Calculated properties

rev-vdW-DF2//r2SCAN+rVV10 predicts that the reaction pyridine → C5H4N* + H* (by C-H scission) on bare Mo(110) (1.12 nm² cell) (remark: not checked against measurements) has an E(adsorbed products) − E(separated reactants) of -2.95 eV.
RPBE//r2SCAN+rVV10 predicts that the etch step *RuO2 + *Cl → RuO2Cl(g) (the Ru is an adatom, and takes Cl from the terrace) on Ru(0001) with 1.0×10¹⁴ Cl/cm² on its terrace (1.01 nm² slab cell) (remark: not checked against measurements; a structure isn't fully relaxed; its electronic state is in doubt) has a reaction energy excluding product desorption of 1.01 eV.